At the HSE06+SOC level, hexagonal ordered W0.5Mo0.5S2 (space group P-6m2) shows an intrinsic σ/τ along the a axis at 900 K of 0.0026 ×10¹⁸ per Ω m s.
At the r2SCAN+rVV10 level, rhombohedral HfIn3Sc3Se8 (space group R-3m) shows an rms thermal displacement of Se atoms parallel to c at 298 K of 0.104 Å and a Se RMS displacement ⊥ c at 298 K of 0.093 Å.
At the r2SCAN+U+rVV10 level, CdI2-type Cl2Ti (space group P-3m1) shows a maximum phonon frequency of 331 1/cm, a maximum ωLO(Γ) of 331 1/cm, an arithmetic mean of the phonon frequencies of 192 1/cm, a Debye temperature from the mean lattice vibrational frequency of 368 K, a largest gap in the phonon spectrum of 20 1/cm and a zero-point energy correction of 35.7 meV atom⁻¹.
At the HSE06+SOC level, PdPt3Se8 (space group R-3m) shows an undoped Seebeck coefficient α at 300 K (scattering rate ∝ DOS) of -154 μV/K, an undoped Seebeck coefficient α at 600 K (scattering rate ∝ DOS) of -107 μV/K and an undoped Seebeck coefficient α at 900 K (scattering rate ∝ DOS) of -83 μV/K.